First-principles data

According to r2SCAN, LaCuO2 in #205 has a calculated minimum direct band gap of 3.14 eV. According to HSE06, RbHgClF2 in #12 has a calculated minimum direct band gap of 4.03 eV. At the r²SCANh level, HZO (HfZrO4) in #109 shows a calculated minimum direct band gap of 5.26 eV and a mass density of 7.30 g cm⁻³. At the HSE06 level, calcium sulfate (CaSO4) in #82 shows a calculated minimum direct band gap of 6.61 eV, a mass density of 1.54 g cm⁻³ and a formation energy with respect to competing phases of 111 meV per atom. In the lab, CaSO4 (anhydrite II, Cmcm) shows a density of 2.95 g/cm³.